{"compound": "amorphous InGaZnO4 of low density (4.75 g/cm³)", "system": "O atom (neighbours In at 2.01 Å (which has 5 O), In at 2.09 Å (6 O), In at 2.11 Å (6 O)), defect-free, quenched sample 6, 1 eV broadening, energy scale calibrated to ZnO's measured peak", "method": "r2SCAN with a full core hole", "remark": "not checked against measurements; a learned potential made the glass", "maximum cross-section σ_max of the 1st of 2 O K-edge absorption peaks [Mb]": 1.09, "σ_peak (O K-edge, 2nd of 2 peaks) [Mb]": 0.66}